DFT results

Within r²SCAN + T-matrix and Boltzmann transport, a B interstitial in tetragonal germanium dioxide (charge state +3, free-carrier scattering neglected, defect concentration 1 × 10²⁰ cm⁻³) (remark: this method missed its lab check on dopants that give free carriers; the defect's scattering is probably a little low) is found to have an average rate of phonon scattering by defects at 1.5 THz from bond-stiffness changes alone of 0.95 ns⁻¹, an average rate of phonon scattering by defects at 2 THz from bond-stiffness changes alone of 3.1 ns⁻¹, an average rate of phonon scattering by defects at 3 THz from bond-stiffness changes alone of 19 ns⁻¹, an average rate of phonon scattering by defects at 4 THz from bond-stiffness changes alone of 93 ns⁻¹, an average rate of phonon scattering by defects at 6 THz from bond-stiffness changes alone of 110 ns⁻¹ and an average rate of phonon scattering by defects at 8 THz from bond-stiffness changes alone of 130 ns⁻¹.
Within HSE06 (partly with r²SCAN force constants) + T-matrix and Boltzmann transport, a Ni interstitial in monoclinic gallium oxide (q = +2, S = 2/2, n_def = 1×10²⁰ cm⁻³, without phonon–carrier scattering, orientational average) (remark: the same calculation in r2SCAN missed its lab check on dopants that give free carriers; the defect's scattering is probably a little low; leaves out scattering by the defect's spin or reorientation; probably a little high, from the phonon mesh) is found to have a lattice thermal conductivity suppression (1 − κL/κL,0) at 300 K of 24 % and an added lattice thermal resistivity Δ(1/κL) at 300 K of 19 m K/kW.
The band of the O-H stretch of weakly hydrogen-bonded OH bonded to In and Si (one mode per cell) at the reacting site after the step O-SiMe3* + InMe3 → O-InMe2* + SiMe4 (earlier: SiMe3(NMe2) binds at O-H and loses NMe2 as HNMe2) on α-cristobalite SiO2(101) with a single-silanol density of 4.9 nm⁻² (simulation cell of 1.6 nm²) was studied in r²SCAN+rVV10 (remark: the product may have lower forms), where its d_avg of the bonds involved in the stretching mode equals 0.973 Å, its Cartesian force constant of the bonded pair projected onto the bond axis equals 44.9 eV/Å² and its H···O hydrogen bond distance equals 2.22 Å.
Within rev-vdW-DF2, SiH3 adsorbed on Si-terminated Mo3Si(110) precovered with 8.9 Si per nm² (1.35 nm² cell) is found to have a net QTAIM charge on the adsorbate of 0.19 e, an adsorption-induced work function change of -0.18 eV and an ω_max of the adsorbate (harmonic) of 2161 cm-1.
The band of the O-H stretch of hydrogen-bonded OH bonded to two Al (2 modes per cell) at the reacting site before the step O-H* + (O)2MoF4* → (O)3MoF3* + HF (earlier: MoF6 binds at O-H and loses F as HF, then the grafted group loses F as HF to another O-H) on surface-hydroxylated α-Al2O3(0001) with bridge-bonded OH at an areal density of 15.3 nm⁻² (simulation cell of 1.4 nm²) was studied in PBEsol, where its d_avg of the bonds involved in the stretching mode equals 0.985 Å.
Within PBE0-D3(BJ) on r²SCAN+rVV10 geometries, the reaction Na-O + NH3 → Na-NH2 + H-O of one molecule with one Na-O bond in Na2Si2O5 with an amorphous structure (single typical site, bond length 2.33 Å, first shell of target Na: 5 O, of leaving O: 1 Si and 3 Na, angles to the bond at O: 94°, 101°, 113°) (remark: a learned potential made the glass; the attacked bond doesn't fully break) is found to have a computed gamma-point energy gap of the simulation cell at the TS geometry of 4.35 eV and a computed Eg(Γ) of the product cell of 3.99 eV.
Within LC-ωPBE-D3(BJ)/SMD//B3LYP-D4, water attack on the SiN_x model cluster SiF3-NHSiH3 in the aqueous phase with rupture of the Si–N bond (associative reaction in pure water with 4 more waters included explicitly) (remark: this method missed its lab check; rough, as its top isn't a saddle; ωB97M-V's Si-N barriers are far below those from measured etch rates) is found to have a maximum Gibbs energy rise from the reactants or any minimum to a later transition state at 25 °C of 26.7 kJ/mol and a log10 k (Eyring, per bond, k in s⁻¹, 25 °C, pure water) of 8.1.
The reaction W(CO)5* → W(CO)4* + CO* (further dissociation; following W(CO)6 → W(CO)5* + CO*; the grafted W is bonded to four Ru of the surface) on clean Ru(0001) (surface supercell of 1.01 nm²) was studied in RPBE//r²SCAN+rVV10 (remark: not checked against measurements; the saddle may be that of another motion), where its Ea, largest rise from a local minimum to a saddle point equals 0.16 eV and its E_rev‡, largest minimum-to-saddle rise equals 0.16 eV.